Simulation summary

formula; space group; case; theory; remark; result
InGa4YN6; P3m1; -1.5% biaxial strain in the (0001) plane; PBEsol; -; average volume per atom 13 Å3/atom
SnTiO3; Amm2; at 5 GPa; r²SCAN; -; electron band mass 0.96 m0
In2Ga3AlSb6; P3m1; -; PBEsol; -; "calculated density 5.400 g/cm3; nearest-neighbor distance averaged over all atoms 2.694 Å; a-axis length 4.409 Å; unit cell dimension c 21.85 Å; average Sb-site bond length (4 nearest neighbors) 2.712 Å"
In2GaP3; Cm; -1.5% biaxial strain in the (001) plane; LDA; -; average volume per atom 23 Å3/atom
In4Ga2As3Sb3; Amm2; at 4.5 GPa; PET-MAD-S 1.6 (machine-learned potential); -; average volume per atom 23 Å3/atom
In2Al5As5Sb2; R3m; -; PET-OMat-S (machine-learned potential); -; average volume per atom 27 Å3/atom
ordered Ge0.5Si0.5O2; Cmmm; +2% biaxial strain in the (001) plane, other dimensions held; PBEsol; -; "nearest-neighbor distance averaged over all atoms 1.830 Å; shortest Si–neighbor distance in the first coordination shell 1.805 Å; longest Si–neighbour distance in the first coordination sphere 1.847 Å"
GeS; R3m; -1.5% biaxial strain in the (0001) plane; PET-OMat-S (machine-learned potential); doubtful: it relaxed to a cell whose proportions differ from the given one's by over 8%; "energy relative to the unstrained structure 1.402 meV atom⁻¹; average in-plane stress (tensile positive) -0.719 GPa"
ordered InTe0.5Se0.5; P6_3mc; -; r2SCAN+D3(BJ); -; average volume per atom 33 Å3/atom
Ti3AlC2; P6_3/mmc; -1% biaxial strain in the (0001) plane; LDA; doubtful: the average over energy may be far from the value at the Fermi level itself, and can even change the other way; density of states within about 0.4 eV of the Fermi energy 0.337 states/eV per atom
KSr2AsI2; P-6m2; -; PET-MAD-S 1.6 (machine-learned potential); -; "Voigt–Reuss–Hill shear modulus 11.32 GPa; E_VRH 29.14 GPa; C11 35.81 GPa; C12 19.86 GPa; C13 12.15 GPa; C33 45.06 GPa"
Sn3Si2C3; Pm; on the lattice of Ge3Si2C3; PBE+SOC; -; calculated band gap 0.0 eV